Computed values

harmonic transition-state theory on rev-vdW-DF2 predicts that the reaction HCOOH* + O* → HCOO* + OH* on Ru(10-11) (remark: this method missed its lab check on barriers) has a common logarithm of the rate constant of the forward reaction in s⁻¹ per site, at 200 °C and unit coverages of 13.0, a common logarithm of the rate constant of the forward reaction in s⁻¹ per site, at 300 °C and unit coverages of 13.1, a common logarithm of the rate constant of the forward reaction in s⁻¹ per site, at 400 °C and unit coverages of 13.1 and a log10 of the site-normalized backward rate constant in s⁻¹ at unit coverages, 300 °C of 8.1.
harmonic transition-state theory on RPBE//rev-vdW-DF2 predicts that the reaction CO* → C* + O* on Al-terminated θ-CuAl2(001) has a lg(k_fwd/s⁻¹) at 200 °C of 8.0, a lg(k_fwd/s⁻¹) at 300 °C of 8.9, a lg(k_fwd/s⁻¹) at 400 °C of 9.5, a log10 of the site-normalized backward rate constant in s⁻¹ at unit coverages, 300 °C of -10.0 and a log10 of the probability of reaction per surface impingement from the gas at 300 °C of -6.3.
harmonic transition-state theory on optB88-vdW//rev-vdW-DF2 predicts that the reaction SiH3* → SiH2* + H* on Mo(110) (remark: the same calculation in rev-vdW-DF2 missed its lab check on barriers) has a lg(k_fwd/s⁻¹) at 200 °C of 11.9, a lg(k_fwd/s⁻¹) at 300 °C of 12.1, a lg(k_fwd/s⁻¹) at 400 °C of 12.2 and a log10 of the site-normalized backward rate constant in s⁻¹ at unit coverages, 300 °C of 8.4.
harmonic transition-state theory on r²SCAN+rVV10//rev-vdW-DF2 predicts that CNH2(ads) → CNH(ads) + H(ads) on CoSi(100) with mixed Co/Si termination (remark: the same calculation in rev-vdW-DF2 missed its lab check on barriers; the slab's lower magnetic state isn't used) has a lg(k_fwd/s⁻¹) at 200 °C of 6.2, a lg(k_fwd/s⁻¹) at 300 °C of 7.5, a lg(k_fwd/s⁻¹) at 400 °C of 8.3 and a log10 of the site-normalized backward rate constant in s⁻¹ at unit coverages, 300 °C of 2.8.
harmonic transition-state theory on rev-vdW-DF2 gives the reaction Ti(CH3CH(CH3)O)4(NH3)* → Ti(CH3CH(CH3)O)4* + NH3* on N/Ti-terminated TiN(100) (remark: this method missed its lab check on barriers; no saddle was found on the path) a lg(k_fwd/s⁻¹) at 200 °C of 13.0, a lg(k_fwd/s⁻¹) at 300 °C of 13.1, a lg(k_fwd/s⁻¹) at 400 °C of 13.1 and a log10 of the site-normalized backward rate constant in s⁻¹ at unit coverages, 300 °C of 8.5.
harmonic transition-state theory on r²SCAN+rVV10//rev-vdW-DF2 gives the detachment of (CH3)3CN from the Mo center of Mo((CH3)3CN)(NH)* yielding Mo(NH)* and (CH3)3CN* on the Mo/N termination of β-Mo2N(001) (remark: the same calculation in rev-vdW-DF2 missed its lab check on barriers; the program warned about an electronic state; only an estimate, as no saddle converged) a lg(k_fwd/s⁻¹) at 200 °C of -3.7, a lg(k_fwd/s⁻¹) at 300 °C of -0.8, a lg(k_fwd/s⁻¹) at 400 °C of 1.2 and a log10 of the site-normalized backward rate constant in s⁻¹ at unit coverages, 300 °C of 10.5.
harmonic transition-state theory on rev-vdW-DF2 predicts that the reaction SiH4* + Br* → SiH3* + HBr* on Si-terminated ZrSi2(021) (axes c < a < b) (remark: this method missed its lab check on barriers; a lower path, on which other bonds change too, may exist) has a common logarithm of the rate constant of the forward reaction in s⁻¹ per site, at 200 °C and unit coverages of -5.3, a common logarithm of the rate constant of the forward reaction in s⁻¹ per site, at 300 °C and unit coverages of -2.1, a common logarithm of the rate constant of the forward reaction in s⁻¹ per site, at 400 °C and unit coverages of 0.2 and a log10 of the site-normalized backward rate constant in s⁻¹ at unit coverages, 300 °C of 3.9.
harmonic transition-state theory on optB88-vdW//rev-vdW-DF2 gives RuH2(PF3)3(ads) → RuH2(PF3)2(ads) + PF3(ads) on RuAl(100) with Al termination (remark: the same calculation in rev-vdW-DF2 missed its lab check on barriers) a lg(k_fwd/s⁻¹) at 200 °C of 8.9, a lg(k_fwd/s⁻¹) at 300 °C of 9.6 and a lg(k_fwd/s⁻¹) at 400 °C of 10.1.